Computed values

Calculations on a neutral Si-site vacancy (site 5 of 9) in NiCo₄WSi₉ in R3m (cell size N_atoms = 45) with r2SCAN meta-GGA yield a density of states within about 0.4 eV of the Fermi energy of 0.289 states/eV per atom.
Calculations on cubic Laves phase Co₂La with r2SCAN meta-GGA yield a density of states within about 0.4 eV of the Fermi energy of 0.945 states/eV per atom, a highest Gamma-point phonon wavenumber of the calculated cell of 211.5 cm-1 and a maximum local spin moment of 1.189 μB.
Calculations on a neutral Al-site vacancy in Al₃CuNiPdZr₃ in P6̄ (cell size N_atoms = 27) with rMS-RPBEl yield a density of states within about 0.4 eV of the Fermi energy of 0.688 states/eV per atom.
With r2SCAN meta-GGA, we obtain for Pb substituting for Ir in IrCuAl2 in Cmme (12.5% Pb) a density of states within about 0.4 eV of the Fermi energy of 0.262 states/eV per atom.
With AM05, we obtain for cubic vanadium nitride a density of states within about 0.4 eV of the Fermi energy of 0.823 states/eV per atom.
Calculations on Ge substituting for C (site 3 of 3) in Zr2Ta3C5 in C2/m (1 in 15) with DFT-LDA yield a density of states within about 0.4 eV of the Fermi energy of 0.296 states/eV per atom.
With HSE06 hybrid DFT, we obtain for Mo on the W site in W₄HfO₁₂ in I4/mmm (on 1 of 16 sublattice sites) a density of states within about 0.4 eV of the Fermi energy of 0.220 states/eV per atom.
With r2SCAN meta-GGA, we obtain for RuOsZr₈ in P1̄ a density of states within about 0.4 eV of the Fermi energy of 1.015 states/eV per atom, a Voigt–Reuss–Hill shear modulus of 50.86 GPa, an aggregate Young's modulus Y (VRH) of 132.8 GPa, an enthalpy of mixing ΔH_mix from the I4/m end members Zr₄Ru and Zr₄Os of -0.923 meV atom⁻¹, a Poisson's ratio νH in the Hill approximation of 0.305 and a polycrystalline longitudinal elastic wave velocity vl of 4.717 km s⁻¹.